DFT results

When Fe_3 on single-layer WSe$_2$ (putative global minimum, unreacted with the surface) is calculated with DFT (PBEsol) (remark: the same calculation in r2SCAN+rVV10 missed its lab check), the E$_b$/n relative to isolated adatoms (positive = attractive) is 0.75 eV, the energy per atom relative to the bulk metal is 2.79 eV and the per-atom atomization energy of the supported cluster, to free atoms and the bare surface is 2.87 eV.

We ran r2SCAN+rVV10 on a C atom (bonded to H, O and 2 C; one of 4 alike) of intact adsorbed Ti(OiPr)4 on bare α-Al$_2$O$_3$ (0001) substrate (at a coverage of 0.73/nm²) and found that its length of the C–H bond is 1.09 angstrom, its length of the C–O bond is 1.44 angstrom, its length of the C–C bond is 1.52 angstrom and its Δz above the uppermost heavy atom of the adsorbate-free surface is 3.0 angstrom.

We ran HSE06 on r2SCAN+rVV10 geometries on a freestanding HfO$_2$ membrane with (-101) faces and 8 cation layers, derived from the monoclinic P21/c polymorph (adsorbate-free) (remark: this method missed its lab check; the k-mesh can miss a band edge) and found that its ionisation energy from the bulk band edge (mean of both faces) is 7.74 eV.

When gaseous [ZnCl(OH)]2 is calculated with PBE0-D3(BJ), the R(Zn-Cl), central atom-ligand is 2.095 angstrom, the R(Zn-O), central atom-ligand is 1.920 angstrom, the IAO atomic charge at the Zn centre is 1.44 e, the Q$_{Bader}$ of the central Zn is 1.25 e and the M–M distance, where M is the central atom is 2.929 angstrom.